{"formula": "In4AlP5", "sg": "R3m", "xc": "GGA-PBE", "enthalpy of formation [eV/atom]": -0.29}
{"formula": "InAsO4", "sg": "P3121", "xc": "vdW-DF-cx", "remark": "doubtful: it includes the strain energy of another functional's geometry", "enthalpy of formation [eV/atom]": -1.20, "experimental value": "InAsO4 (phase not stated): formation enthalpy -233.8 kcal/mol (298 K)"}
{"formula": "CaCuOSe", "sg": "#47", "xc": "SevenNet-l3i5 (machine-learned potential)", "enthalpy of formation [eV/atom]": -1.03}
{"formula": "TaCu5", "sg": "#182", "xc": "GGA-PBE", "enthalpy of formation [eV/atom]": 0.16}
{"formula": "TaMoAs2Cl2", "sg": "#187", "xc": "PET-OMAD-S (machine-learned potential)", "remark": "doubtful: it includes the strain energy of another functional's geometry", "enthalpy of formation [eV/atom]": -0.48}
{"formula": "TaSbS5", "sg": "#107", "xc": "GGA-PBE", "enthalpy of formation [eV/atom]": -0.18}
{"formula": "GaBP2", "sg": "#24", "xc": "WC", "remark": "doubtful: it includes the strain energy of another functional's geometry", "enthalpy of formation [eV/atom]": -0.25}
{"formula": "GeScSbTe4", "case": "sheet", "xc": "SevenNet-0 (machine-learned potential)", "enthalpy of formation [eV/atom]": -0.54}
{"formula": "ordered ScTa0.5Nb0.5O4", "sg": "#82", "xc": "GGA-PBEsol", "enthalpy of formation [eV/atom]": -3.17}
{"formula": "Hf3VN4", "sg": "Imm2", "xc": "TPSS", "remark": "doubtful: it includes the strain energy of another functional's geometry", "enthalpy of formation [eV/atom]": -1.57}
{"formula": "Ba3HfF10", "sg": "Pmmm", "xc": "DFT-LDA", "remark": "doubtful: it includes the strain energy of another functional's geometry", "enthalpy of formation [eV/atom]": -3.98}
{"formula": "Au2InScF6", "sg": "#225", "xc": "DFT-LDA", "remark": "doubtful: it includes the strain energy of another functional's geometry", "enthalpy of formation [eV/atom]": -2.06}